{"compound": "wurtzite aluminum nitride", "system": "interstitial Cr atom, charge +3, 3 unpaired electrons", "method": "r2SCAN meta-GGA", "distance from Cr to N (the nearest N) [Å]": 1.93, "stretching force constant between Cr and N (the nearest N) [eV/Å²]": 11.2, "distance from Cr to N (the 2nd to 3rd nearest N) [Å]": 2.07, "stretching force constant between Cr and N (the 2nd to 3rd nearest N) [eV/Å²]": 4.3, "distance from Cr to N (the 4th to 5th nearest N) [Å]": 2.15, "stretching force constant between Cr and N (the 4th to 5th nearest N) [eV/Å²]": 2.0}
{"compound": "fluorinated monoclinic HfO2(-111), with 18.3 F per nm²", "system": "C atom (bonded to 3 H and C; one of 6 alike) of intact adsorbed SiH2(NHtBu)2, coverage 0.76 per nm²", "method": "PBEsol ΔSCF on r2SCAN+rVV10 geometries", "remark": "its lab check passed, but had no case like this; the surface is metastable, as it has a lower form; a bond of the surface opens", "core-level C 1s binding energy (from the vacuum level of the adsorbate-free surface, calibrated to one measured line) [eV]": 289.97}
{"compound": "splitting of RhCl(PF3)2* into co-products RhCl(PF3)* and PF3* on the (211) face of rhodium", "method": "RPBE//rev-vdW-DF2", "remark": "a bond is so stretched that an adsorbate may be little more than its pieces; it probably has a faster way to split; no saddle, as the path falls straight to the products", "energy of the proposed path's top above the adsorbed reactant [eV]": 0.23}
{"compound": "non-crystalline SiOₓ of composition x = 1.5 (Si44O66 cell)", "system": "reaction Si-Si + HCl → Si-Cl + H-Si of one molecule with one Si-Si bond, at one 2.38 Å bond picked for a low transition state, with the attacked Si bonded to 3 O and 1 Si, and the leaving Si to 2 O and 2 Si at angles of 108°, 108° and 115° to the bond", "method": "r2SCAN on r2SCAN+rVV10 geometries", "remark": "not checked against measurements; the glass is a bond-switching model", "energy of the molecule beside the bond before it reacts (relative to the free gas and the empty glass) [eV]": -0.14}
{"compound": "polar Pca21 ZrO2 containing 6.25 Al atoms per 100 cation sites and 1.56 compensating vacancies per 100 O sites (dopants successively filling adjacent cation sheets normal to [001])", "system": "stress-free, Zr30Al2O63 cell", "method": "r2SCAN+rVV10", "volume per cation site [Å³]": 33.66, "mean polar displacement of the anions from their fluorite sites [Å]": 0.251}
{"compound": "the aqueous cleavage of the Si-Si bond of Si(OH)F-Si on an edge of a ten-atom cage cut from silicon and capped with H, as on a (100) face (a cluster model of silicon) by water (helped by NH3)", "system": "3 further explicit waters, etchant at 1 mol/L, associative path", "method": "ωB97M-V/C-PCM//B3LYP-D4", "remark": "this method missed its lab check", "Gibbs energy of the product complex relative to the separated reactants (25 °C) [kJ/mol]": -76.5}
{"compound": "amorphous In-Zn oxide (In:Zn = 1:2)", "system": "Zn atom (bonded to 4 O; 2.95 Å from the defect) at an O vacancy (charge +2; the missing O was bonded to 1 In and 3 Zn; nearest metals Zn at 2.3 Å, In at 2.4 Å, Zn at 2.8 Å, Zn at 2.9 Å and Zn at 3.0 Å)", "method": "r2SCAN meta-GGA", "remark": "not checked against measurements; a learned potential made the glass; without the cell's charged background, about 0.2 eV higher per unit of positive charge; with the core hole its sign may differ", "initial-state Zn 1s binding-energy shift (relative to its element's mean in the defect-free film) [eV]": 0.28, "initial-state Zn 1s binding-energy shift (relative to the same atom without the defect) [eV]": -0.01}
{"compound": "cubic TiRu", "space_group": "No. 221", "system": "bound F–vacancy pair, with the vacancy on the Ti site,, F next to 1 Ru and 4 Ti, one Ru atom moved from its own site to a site of Ti", "method": "PBEsol on rescaled r2SCAN geometries", "remark": "not checked against measurements", "binding energy of interstitial F to the vacancy (positive if they attract, without zero-point energy) [eV]": 2.38, "binding energy of interstitial F to the vacancy (positive if they attract, with zero-point energy from r2SCAN) [eV]": 2.38}
{"compound": "polar orthorhombic (Pca21) ZrO2 with Ho on 6.25% of the cation sites and compensating vacancies on 1.56% of the O sites", "system": "stress-free, one quasi-random Zr30Ho2O63 cell, uniform polarization reversal with the polar and spacer layers swapping roles", "method": "HSE06 on r2SCAN+rVV10 geometries", "remark": "4f levels left out", "calculated band gap (at the transition state) [eV]": 5.12}
{"compound": "F-terminated Si0.5Ge0.5(100)-(2×1) with one F per dimer atom", "system": "etch step (*Ge)(*Si)(*SiF)GeF + HF(g) → (*Ge)(*SiF)GeF2 + *SiH (HF breaking the Ge-Si back bond), at the Ge that starts bonded to F at 1.75, Si at 2.40, Si at 2.47 and Ge at 2.44 Å, whose 2.40 Å bond breaks, 1.22 nm² cell", "method": "r2SCAN+rVV10", "remark": "one random arrangement of the alloy", "change in the cell's outward dipole (at the transition state, from the surface before the step) [e Å]": 0.03, "Hirshfeld charge of the reacting Si atom (at the transition state) [e]": -0.06, "Hirshfeld charge of the reacting Ge atom (at the transition state) [e]": 0.29, "Hirshfeld charge of the reacting F atom (at the transition state) [e]": -0.10, "Hirshfeld charge of the reacting H atom (at the transition state) [e]": 0.07, "change in the cell's outward dipole (with the products adsorbed, from the surface before the step) [e Å]": -0.07}
{"compound": "monoclinic zirconia", "system": "Ga replacing Zr, net spin 1 μB at charge 0 and 0 μB at charge -1", "method": "HSE06 hybrid DFT", "remark": "the same atoms are lower as another defect; such barriers missed their lab check, and real ones can be far lower", "classical capture barrier from the configuration-coordinate curves (electron capture at charge 0) [eV]": 2.29}
{"compound": "cubic SrTiO3", "space_group": "Pm-3m", "system": "interstitial Mn, in the growth that favours it most, with chemical potentials relative to the elements of 0 eV for Mn", "method": "r2SCAN with HSE06 band edges", "remark": "not converged with the cell's size; a lower state may be missing; not checked against measurements", "formation energy with Fermi level at valence band top (charge +5) [eV]": -5.94}
{"compound": "formation of N(CH3)2* and NH2* from (CH3)2NNH2* on iridium (111) precovered with PF3 at an areal density of 2.9 × 10¹⁴ cm⁻²", "system": "1.03 nm² cell", "method": "harmonic transition-state theory on rev-vdW-DF2", "remark": "this method missed its lab check on clean surfaces' barriers; any barrier to entering the layer is left out; may be too fast, as any rise to the separated fragments isn't counted", "log10 of the reaction probability per collision from the gas (300 °C, if the layer doesn't block it)": 0.0}
{"compound": "bixbyite In2O3", "space_group": "Ia-3", "system": "Se on O's site, charge +1, spin 1/2, about C1 symmetry, nucleus: In with 6 O at 2.12 to 2.25 Å, 3.51 Å from the atom with the most spin", "method": "DD-PBE0 on HSE06 geometries", "remark": "this charge is never the stable one", "quadrupole coupling eQVzz/h of ¹¹⁵In [MHz]": 113, "net spin on the atom (in its Voronoi cell) [electrons]": -0.004}
{"compound": "wurtzite AlN with Sr on 25% of the cation sites and Ge on 25% of the cation sites", "system": "stress-free, one quasi-random Al24Sr12Ge12N48 cell", "method": "r2SCAN meta-GGA", "remark": "not checked against measurements", "lattice constant a [Å]": 3.349, "lattice constant c [Å]": 5.268}
{"compound": "pristine Ru(0001)", "system": "band of the C-C stretch of CH3 bonded to C (mixed with the rock of CH3 bonded to C; the higher in wavenumber of 2 such; one mode per cell) at the reacting site after the step AlMe2(OiPr) → AlMe(OiPr)* + Me*, 1.0 nm² cell", "method": "rev-vdW-DF2", "remark": "such values missed their lab check in r2SCAN+rVV10; the product may have lower forms", "harmonic wavenumber [cm-1]": 1115}
{"compound": "chlorinated rutile TiO2(110), with 2.6 terminal Cl and 2.6 bridging Cl per nm²", "system": "surface Cl atom (bonded to Cl and Ti; 0.2 Å above the adsorbate-free surface's top heavy atom) beside reacted F2 (split into 2 × F (on Ti)), coverage 0.87 per nm²", "method": "PBEsol ΔSCF on r2SCAN+rVV10 geometries", "remark": "its lab check passed, but had no case like this; other products may be lower; less sure, as electrons probably drifted into a level that the hole pulls down", "core-level Cl 2p3/2 binding energy (from the vacuum level of the adsorbate-free surface, calibrated to one measured line) [eV]": 205.45}
{"compound": "Si2Cl6* on TiSi2(131) (C54 phase, Si/Ti termination, cell with a < b < c)", "method": "optB88-vdW//rev-vdW-DF2", "remark": "the same calculation in rev-vdW-DF2 missed its lab check on binding energies", "harmonic free energy of adsorption at 10 Pa (200 °C) [eV]": 0.03, "harmonic free energy of adsorption at 10 Pa (300 °C) [eV]": 0.29, "harmonic free energy of adsorption at 10 Pa (400 °C) [eV]": 0.55}
{"compound": "tetragonal Mo2N (dimolybdenum nitride)", "space_group": "No. 141", "system": "Ga_i diffusion", "method": "r2SCAN meta-GGA", "Bader charge of Ga (at the transition state) [e]": -0.17, "magnetic moment of Ga (at the transition state) [μB]": 0, "relaxation volume (at the transition state) [Å³]": 21.4, "shortest Ga-Mo distance (at the transition state) [Å]": 2.23, "shortest Ga-N distance (at the transition state) [Å]": 2.70}
{"compound": "Zn_Pd in a-Pd80Si20", "system": "mean over sites", "method": "PBEsol on r2SCAN geometries", "remark": "not checked against measurements; a learned potential made the glass; some hops end in hardly any well; only 2 sites gave a value; sites were chosen for an easy hop of the host's atom", "barrier to hop into a neighbouring Pd vacancy [eV]": 0.19}
{"compound": "α-quartz SiO2(0001) with 9.7 geminal silanols per nm²", "system": "etch step (*O)SiF3 + HF(g) + H2O(g) → *OH + H2O(g) + SiF4(g) (HF breaking the last Si-O back bond, with H2O as the proton's relay; once the site has reacted with 1 HF), 1.44 nm² cell", "method": "RPBE//r2SCAN+rVV10", "remark": "r2SCAN+rVV10 missed its lab check on barriers; a higher saddle may lie on the way", "activation barrier (from the adsorbed state) [eV]": 1.89, "transition-state energy (relative to the separated reactants) [eV]": 1.19, "reverse barrier (from the adsorbed products) [eV]": 1.50}
{"compound": "hexagonal La2O3", "space_group": "P-3m1", "system": "Co on La's site, charge +2, spin 3, about Cs symmetry, nucleus: La with 7 O at 2.32 to 2.77 Å, 3.38 Å from the atom with the most spin, mean of 2 alike", "method": "PBEsol on HSE06 geometries", "remark": "hardly checked against measurements for such a metal; a lower, rearranged state exists; not a gapped ground state in this method; the isotropic part lacks core polarization", "isotropic ¹³⁹La hyperfine coupling a [MHz]": 5.19, "axial ¹³⁹La hyperfine coupling b (A∥ = a + 2b) [MHz]": 2.23}
{"compound": "homogeneous gas reaction in which BBr3 and TiCl4 swap ligands to yield BBr2Cl and TiBrCl3", "method": "ωB97M-V//ωB97X-D3(BJ)", "remark": "not checked against measurements", "reaction enthalpy at 298 K [kJ/mol]": -10.8, "Gibbs energy of reaction at 100 °C and 1 bar [kJ/mol]": -17.9, "Gibbs energy of reaction at 200 °C and 1 bar [kJ/mol]": -19.6, "Gibbs energy of reaction at 300 °C and 1 bar [kJ/mol]": -21.3, "Gibbs energy of reaction at 400 °C and 1 bar [kJ/mol]": -23.0}
{"compound": "one carbon atom introduced into the amorphous W64B20N16 structure", "system": "in one cell, at the highest saddle of the easiest endless path, with nearby atoms B 1.68, W 2.02, W 2.08, W 2.22, W 2.35 Å away, without zero-point energy", "method": "r2SCAN meta-GGA", "remark": "not checked against measurements; for H in metallic glasses such barriers are mostly above the measured ones; a learned potential made the glass", "activation energy of permeation (per atom, from diamond) [eV]": 2.60}
{"compound": "W_Zn-doped Zn2SnO4 (P4122) at 6.25% site fraction, 1.5×10²¹ W/cm³", "system": "periodic array of neutral dopants, site beside 6 O, at the undoped r2SCAN lattice, site symmetry 2, no spin-orbit coupling", "method": "TASK on r2SCAN geometries", "remark": "not checked against measurements", "magnetic moment per dopant [μB]": 3.05, "magnetic moment on W [μB]": 2.39, "magnetic moment on W's neighbors [μB]": 0.01}
{"compound": "amorphous GaZnO_x (Ga/Zn = 5/1)", "system": "O atom (bonded to 3 Ga; 3.27 Å from the defect) at an O vacancy holding one H (charge -1; as H on metal; the missing O was bonded to 2 Ga and 1 Zn; nearest metals Ga at 1.6 Å, Ga at 1.6 Å, Zn at 2.3 Å, Ga at 2.9 Å and Ga at 3.1 Å)", "method": "LAK on r2SCAN geometries", "remark": "such values missed their lab check; a learned potential made the glass; metals trap two of the electrons", "quadrupole coupling C_Q of ¹⁷O [MHz]": 5.31}
{"compound": "O_i in low-density a-InGaZnO4 (ρ = 5.24 g/cm³)", "system": "at a site where it rests at charge 0 as a peroxide ion, with O bonded to Ga at 1.93 Å, Zn at 2.25 Å, In at 2.48 Å, and O bonded to Zn at 2.11 Å, In at 2.15 Å, Zn at 2.38 Å", "method": "HISS", "remark": "a learned potential made the glass; not checked against measurements, and a related check on crystals missed; a single hole may be bound too weakly; one site in one model; includes a lasting rearrangement of the glass; a lower form of another sort isn't counted", "effective correlation energy U [eV]": -1.13}
{"compound": "beta-Ga2O3", "space_group": "C2/m", "system": "C on O's site next to Hf on Ga's site, in its lowest form at each charge", "method": "HSE06 hybrid DFT", "remark": "the pair may not be bound; its two charges lie on unlike sites or axes; not checked against measurements", "transition level above valence band (+1/-1) [eV]": 3.22, "pressure coefficient of the transition level's height above the valence band (+1/-1) [meV/GPa]": 18, "pressure coefficient of the transition level's depth below the conduction band (+1/-1) [meV/GPa]": 28}
{"compound": "Ti2AlN", "space_group": "P63/mmc", "system": "MAX-phase structure, in shear on (0001) along [1-100], other stresses relaxed", "method": "r2SCAN meta-GGA", "strain normal to the plane (at 13.1% shear strain) [%]": 1.6, "strain normal to the plane (at 13.6% shear strain) [%]": 1.7, "strain normal to the plane (at 14% shear strain) [%]": 1.8}
{"compound": "hexagonal WC (tungsten carbide)", "space_group": "No. 187", "system": "free-standing [10-10] nanowire (d = 1.49 nm), 84 atoms per repeat, as W42C42", "method": "r2SCAN meta-GGA", "remark": "magnetic here, unlike the bulk, perhaps spuriously; functionals differ widely on its moments", "density of states at the Fermi level [states/(eV atom)]": 0.326}
{"compound": "non-crystalline In–Ga–Zn oxide with [In]:[Ga]:[Zn] = 3:2:1", "system": "In atom (bonded to 5 O; to 6 O without the defect; 2.43 Å from the defect) at an O vacancy holding one H (charge -1; as H on metal; the missing O was bonded to 2 In, 1 Ga and 1 Zn; nearest metals Ga at 1.9 Å, Zn at 2.1 Å, In at 2.2 Å, In at 2.4 Å and In at 3.6 Å)", "method": "r2SCAN meta-GGA", "remark": "such values missed their lab check, which had only other elements; a learned potential made the glass; it may ionize in a larger cell; metals trap two of the electrons, and in HSE06 such forms are almost never as stable as charge +1; the sign means little, as η is near 1", "quadrupole coupling C_Q of ¹¹⁵In [MHz]": 195, "field-gradient asymmetry η": 0.94}
{"compound": "(111)-oriented bixbyite Y2O3 with a hydroxylated surface (bridging OH: 3.1 nm⁻²)", "system": "band of the symmetric C-H stretch of CH3 bonded to Si (3 modes per cell) at the reacting site after the step O-H* + SiMe3(NMe2) → O-SiMe3* + HNMe2, 1.9 nm² cell", "method": "DFT (PBEsol)", "remark": "the product may have lower forms", "mean length of the stretching bonds [Å]": 1.107}